DFT results

With EAM (force field), we obtain for TaW7 [P-4m2] a V/N of 16.8 Å³ per atom.
With PET-MAD-S 1.6 (machine-learned potential), we obtain for CaAgAuGeS2Se2 [C2] a V/N of 24.5 Å³ per atom.
Calculations on Y3PSb2 [Fmmm] with MS2 yield a V/N of 27.0 Å³ per atom.
Calculations on CaMg3C6 [Pm] with PET-MAD-S 1.6 (machine-learned potential) yield a V/N of 13.7 Å³ per atom.
Calculations on AlIrMo [Imma] with GAM yield a V/N of 14.7 Å³ per atom.
Calculations on Sc4NiPt3Pd4Zn2Cd2 [Fmm2] with DFT-r2SCAN yield a V/N of 16.2 Å³ per atom.
With PET-OMat-S (machine-learned potential), we obtain for La2Cu4As3 [I-4m2] a V/N of 19.6 Å³ per atom.
With DFT (LDA), we obtain for CaSr3Pd [Fmm2] a V/N of 37.9 Å³ per atom.
With DFT-PBEsol, we obtain for Ni3PtSi4Ta4 [P-43m] a V/N of 15.4 Å³ per atom.
Calculations on NbSe4Sn2Te4Zr [Pm] with rev-vdW-DF2 yield a V/N of 28.5 Å³ per atom.
With DFT-PBEsol, we obtain for Cd2S3SeZn2 [Cm] a V/N of 22.6 Å³ per atom.
Calculations on Zr6C2N [P42/mnm] with PET-OMAD-S (machine-learned potential) yield a V/N of 16.3 Å³ per atom.